First-principles data

compound, space group, system, method, acceptor ionization energy (0/-) [eV], transition level ε(0/-) measured down from the CBM [eV]
CaMgGe, "Pnma, #62", interstitial hydrogen atom (H_i), r²SCAN with HSE06 band edges, 0.01, 0.28